Computed values

- HCl* dissociation to Cl* + H* on P-precovered (10.2 nm⁻²) Si-terminated IrSi(011) (axes b < a < c), lateral cell area: 1.57 nm²: optB88-vdW//rev-vdW-DF2 (remark: the same calculation in rev-vdW-DF2 missed its lab check on clean surfaces' barriers; the surface itself rearranges; the layer rearranges into a higher form than its reference, and a lower one may exist; an adsorbed state may be short-lived) reverse activation barrier from the separately adsorbed products 0.75 eV
- near-interfacial V_O center in the SiO₂ (amorphous)/β-Ga₂O₃(-201) stack, 1.7 Å into the β-Ga2O3 from interface 1, total charge 0, reaction: the O vacancy + H2 → 2 H on its cations: r²SCAN + harmonic transition-state theory (remark: one path at one site in one model; only H's modes are counted, with one too many at the saddle; no tunnelling; not checked against measurements) kinetic isotope effect on the reverse rate, hydrogen over deuterium (at 125 °C) 1.1, kinetic isotope effect on the reverse rate, hydrogen over deuterium (at 400 °C) 1.0